Compound	Symmetry	Theory	Mean distance from Ca to its 12 nearest neighbours [Å]
SrCa3Au4Sb4	Fmm2	r²SCAN	3.444